Task: estimate the HSE06 (partly with r2SCAN force constants) + T-matrix and Boltzmann transport result for an interstitial H atom in corundum (Al₂O₃) (charge +1, no free-carrier scattering, averaged over directions) (remark: the same calculation in r2SCAN missed its lab check on dopants that give free carriers; the defect's scattering is probably a little low).
Answer: lattice thermal conductivity at 300 K (1e17 defects/cm³) 37.3 W/(m K), lattice thermal conductivity at 300 K (1e18 defects/cm³) 37.3 W/(m K), lattice thermal conductivity at 300 K (1e19 defects/cm³) 37.0 W/(m K), lattice thermal conductivity at 300 K (1e20 defects/cm³) 34.5 W/(m K) and lattice thermal conductivity at 300 K (1e21 defects/cm³) 24.5 W/(m K)

Q: What does r2SCAN-D4/SMD//B3LYP-D4 give for the aqueous cleavage of the Si-O bond of Si(OH)3-OSiF3 (a cluster model of SiO2) by acid hydrolysis with H3O⁺ (3 further explicit waters, etchant at 1 mol/L, associative path) (remark: this method missed its lab check; probably too high, as the hydronium must stay beside the bond)?
A: The Gibbs energy of the reactant complex relative to the separated reactants (25 °C) is 24.5 kJ/mol, the Gibbs energy of the first transition state relative to the separated reactants (Si-O forms, 25 °C) is 61.6 kJ/mol, the Gibbs energy of the intermediate relative to the separated reactants (adduct, 25 °C) is 59.3 kJ/mol, the Gibbs energy of the second transition state relative to the separated reactants (Si-O breaks and H transfer, 25 °C) is 75.1 kJ/mol and the Gibbs energy of the product complex relative to the separated reactants (25 °C) is 41.0 kJ/mol.